[DFT-r2SCAN] Mg at the coincidence interface of Cu(111) with Ta-terminated rock-salt TaN(111), one solute atom per 0.72 nm², matched at 13:9 surface cells, rotated by 13.9°, TaN strained by -2.3% and -2.3% (remark: this method missed its lab check; an idealized interface, with no sites tried inside the TaN; the partner has distorted; the conductor would break within itself first): Δ(2γ_int) per solute atom in the Rice-Wang model, solute on the TaN fracture surface (negative = embrittling) = -0.58 eV, W_sep(segregated) − W_sep(clean) per unit area, solute on the TaN fracture surface = -0.13 J/m2
[DFT-HSE06] β-Ga2O3 (C2/m), Li on Ga's site next to Li on Ga's site, charge -1, spin 1/2, on the Ga site with 4 O at a mean 1.84 Å and the Ga site with 4 O at a mean 1.84 Å, about C2 symmetry, nucleus: Ga with 6 O at 1.94 to 2.10 Å, 1.94 Å from the atom with the most spin, mean of 2 alike: CQ(⁶⁹Ga) = 13.7 MHz, quadrupole asymmetry parameter = 0.66, Voronoi atomic spin population ρ = -0.003 electrons, site-projected net spin of s character (PAW sphere) = -0.003 electrons, l = 1 component of the spin population in the atom's PAW sphere = -0.004 electrons, d-orbital spin population in the atom's PAW sphere = 0.001 electrons
[transition-state theory on PBEsol with r2SCAN+rVV10's prefactor] isolated In adatom at the B-type step (triangular microfacet) on Al(111) (remark: the same calculation in r2SCAN+rVV10 missed its lab check on barriers): hopping rate per path along the step edge, at its foot, at 25 °C = 2.4e+07 s⁻¹, hopping rate per path along the step edge, at its foot, at 100 °C = 2.2e+08 s⁻¹, hopping rate per path along the step edge, at its foot, at 250 °C = 2.8e+09 s⁻¹, hopping rate per path along the step edge, at its foot, at 400 °C = 1.2e+10 s⁻¹
[DFT-r2SCAN] amorphous In-Ga-Zn oxide (In:Ga:Zn = 1:3:6), Zn atom (bonded to 3 O; to 4 O without the defect; 1.78 Å from the defect) at an O vacancy (charge 0; the missing O was bonded to 1 Ga and 3 Zn; nearest metals Ga at 1.6 Å, Zn at 1.7 Å, Zn at 1.8 Å, Zn at 2.7 Å and Zn at 3.0 Å) (remark: not checked against measurements; a learned potential made the glass; with the core hole its sign may differ): initial-state ΔBE(Zn 1s) vs. the Zn mean in the defect-free film = 0.76 eV, initial-state chemical shift of the Zn 1s XPS binding energy from the same atom's defect-free value = 0.47 eV
[DFT-HSE06] Al7BN8 (Cm), Pt_{i}, alloy with ordered site occupancies: distance between Pt and its nearest neighbor N in the +4 charge state = 2.07 Å, distance between Pt and its nearest neighbor N in the +2 charge state = 1.82 Å, distance between Pt and its nearest neighbor B in the +1 charge state = 1.93 Å, distance between Pt and its nearest neighbor B in the 0 charge state = 1.90 Å, distance between Pt and its nearest neighbor B in the -2 charge state = 1.93 Å
[r2SCAN+rVV10] w-AlN:Y with Y at 25% of cation sites, filling adjacent (0001) cation layers successively, unstressed, Al36Y12N48 simulation cell, collective (uniform) polarization switching through a layered hexagonal intermediate structure: V‡ per cation site = 23.77 Å3, c/a ratio at the transition state = 1.189, calculated VBM–CBM gap (at the transition state) = 1.83 eV
[r2SCAN ΔSCF on r2SCAN+rVV10 geometries] clean m-ZrO2(-111), surface Zr atom (bonded to 6 O and H, and to C of the adsorbate; 1.5 Å below the adsorbate-free surface's top heavy atom) beside intact adsorbed Zr(NEtMe)4, surface coverage 0.75 nm⁻² (remark: its lab check passed, but had no case like this; less sure for a transition metal in a compound): initial-state contribution to the Zr 3d5/2 core-level shift relative to the substrate peak = -0.04 eV
[r2SCAN ΔSCF] amorphous In-Zn-O with In:Zn = 1:1, In atom (neighbours O at 2.11, 2.12, 2.15 and 2.15 Å; H at 1.88 Å; nearest metal In at 3.19 Å; 1.88 Å from the defect) at interstitial H (charge -1; as H on metal; nearest metals In at 1.9 Å, In at 2.0 Å, In at 2.6 Å, In at 3.2 Å and In at 3.5 Å) (remark: not checked against measurements; a learned potential made the glass; usually not the lowest form at this charge; without the cell's charged background, about 0.2 eV higher per unit of positive charge): ΔBE(In 3d) relative to the In mean in the defect-free film = -0.03 eV
[DFT-r2SCAN] amorphous Ga-Zn-O with Ga:Zn = 2:1, Ga atom (bonded to 4 O at 1.82 to 1.90 Å) (the 4th highest in coupling of 4 such), defect-free, melt-quenched sample 7 (remark: such values missed their lab check; a learned potential made the glass; the sign means little, as η is near 1): ⁷¹Ga quadrupolar coupling constant C_Q = -10.7 MHz, η (EFG) = 0.97
[ωB97X-D3(BJ)] exit-channel complex of the protolysis PtF6(g) + CH3SH(g) → Pt(CH3S)F5(g) + HF(g), triplet spin state: d(H–F) for the bond formed by the reaction = 0.95 Å, Mayer bond index of the H-F bond that the reaction creates = 0.89
[DFT-HSE06] zinc-blende GaAs (F-43m), Ga on As's site next to Te on As's site, charge 0, spin 1/2, about Cs symmetry, nucleus: Ga with 4 As at 2.46 Å, 6.18 Å from the atom with the most spin (remark: the isotropic part lacks core polarization): isotropic hyperfine parameter a(⁶⁹Ga) = 43.0 MHz, Ga-69 dipolar hyperfine constant A_dip (A∥ = A_iso + 2A_dip) = 7.34 MHz
[HSE06 on r2SCAN+rVV10 geometries] Mg-Ti co-doped h-BN-like GaN (16.7% Mg, 16.7% Ti of cation sites), constrained to be planar, film constrained in plane to the (0001) net of the wurtzite phase, equibiaxial strain +2%, alloy modeled by one Ga32Mg8Ti8N48 SQS (remark: not checked against measurements): relative energy (wurtzite film = 0) = 279.4 meV per formula unit
[DFT-HSE06] A-lanthanum oxide, Si_{La}–H_{i} center, charge +1, spin 1/2, about C1 symmetry, nucleus: La with 7 O at 2.40 to 2.85 Å, 3.84 Å from the atom with the most spin (remark: this charge is never the stable one; probably depends on the cell's size): Voronoi atomic spin population ρ = 0.130 electrons, site-projected net spin of s character (PAW sphere) = 0.002 electrons, l = 1 component of the spin population in the atom's PAW sphere = 0.006 electrons, d-orbital spin population in the atom's PAW sphere = 0.048 electrons, Nf↑ − Nf↓ in the atom's PAW sphere = 0.011 electrons
[PW6B95-D3(BJ)//ωB97X-D3(BJ)] gas-phase conversion of Al(C2H5)3 to Al(C2H5)2(CH3S) via protonolysis by CH3SH with release of C2H6: ΔH of reaction at 298 K = -126.6 kJ/mol
[DD-PBE0 on HSE06 geometries] tetragonal strontium titanate, Au_{Ti}, charge 0, spin 1/2, about C1 symmetry, nucleus: Ti with 6 O at 1.83 to 2.02 Å, 3.95 Å from the atom with the most spin (remark: not checked against measurements; this charge is never the stable one; some of the distortion may be the host's own): ⁴⁷Ti QCC = -19.0 MHz
[RPBE-D3//r2SCAN+rVV10] adsorbed BCl3 on amorphous Ta2O5 at an OH coverage of 4.7 groups per nm², molecular adsorbate, areal density 0.79 nm⁻² (remark: not checked against measurements; one small patch, and a learned potential made the glass; the surface is metastable, as it has a lower form): adsorption energy (negative if bound) = -1.40 eV